A neutral Mo antisite on the Mn site (MoMn) in rhombohedral Mn₃CrMo₂ (space group No. 166) (24 atoms per supercell, pure elements as reference) was studied in SevenNet-0 (machine-learned potential), where its formation energy equals 0.6 eV.

Ni-site vanadium in 2H-barium nickel trioxide (space group No. 194) (on 1 of 6 sublattice sites) was studied in LDA+U, where its net spin moment of the cell equals 1 μB and its largest spin moment on one atom equals 0.529 μB.

Within DFT (PBEsol), a (110)-oriented surface of tetragonal Zn₂ScLa (space group No. 123) (7.3 Å slab) is found to have a work function of 3.4 eV.

Within DFT (r2SCAN), hexagonal calcium monoselenide (space group No. 194) is found to have a volume of 32 Å³/atom.

Within DFT (r2SCAN), a neutral Mg antisite on the Sc site (MgSc) (13-fold site) in tetragonal CuSc₄Mg₃ (space group No. 123) (32-atom supercell) is found to have a mean outward shift of the defect site's first shell of neighbours of 0.017 Å and a largest shift of a host atom of 0.118 Å.

Ti substituting for Y (site 1 of 2) in Y6AsN2S2 (space group C2/m) (1 in 24) was studied in DFT (r2SCAN), where its substitution energy equals 1.7 eV.

Within vdW-DF-C09, the neutral Ni vacancy (VNi) in trigonal Al₃CuNi (space group No. 156) (30-atom supercell) is found to have a density of states within about 0.4 eV of the Fermi level of 0.216 states/eV per atom.

Within DFT (r2SCAN), the neutral Co vacancy (VCo) (14-fold site) in tetragonal Al₅PtCo₂Ru₂ (space group No. 99) (40-atom supercell) is found to have a mean outward shift of the defect site's first shell of neighbours of -0.006 Å and a largest shift of a host atom of 0.039 Å.

The (010) surface of MgCd2SSe2 (space group Immm) (11.0 Å film) was studied in hybrid DFT (HSE06), where its calculated smallest direct gap equals 1.809 eV.

rhombohedral PbSnFeLiO₆ (space group No. 146) was studied in SCAN (remark: doubtful: the run may have ended in a false, metastable or unconverged electronic or spin state), where its net magnetic moment equals 0.1 μB/atom.

cubic GaCuZr (space group No. 216) was studied in r2SCAN+SOC, where its density of states within about 0.4 eV of the Fermi level equals 0.193 states/eV per atom.

CrRh2Pt (space group P4/mmm) was studied in DFT (r2SCAN), where its lattice constant a equals 3.818 Å and its lattice constant c equals 3.818 Å.